First-principles data

[r2SCAN+rVV10] polar Pca2₁ Hf0.5Zr0.5O2 containing Sc on 6.25% of cation sites together with compensating O-site vacancies on 1.56% of O sites, +1% biaxial strain relative to the polar phase's (001) plane, lowest-energy orientation for this phase, one Hf15Zr15Sc2O63 SQS cell: effective coordination of O atoms = 3.4, mean bond length of oxygen atoms = 2.138 angstrom
[r2SCAN+rVV10] polar Pca2₁ Hf0.5Zr0.5O2 containing Y on 6.25% of cation sites together with compensating O-site vacancies on 1.56% of O sites, film orientation (111), -2% biaxial strain, Hf15Zr15Y2O63 simulation cell, one quasi-random structure: effective coordination of O atoms = 3.4, mean bond length of oxygen atoms = 2.126 angstrom
[r2SCAN+rVV10] polar Pca2₁ Hf0.5Zr0.5O2 containing Ga on 6.25% of cation sites together with compensating O-site vacancies on 1.56% of O sites, film orientation (001), -3% biaxial strain, Hf15Zr15Ga2O63 simulation cell, one quasi-random structure: effective coordination of O atoms = 3.4, mean bond length of oxygen atoms = 2.101 angstrom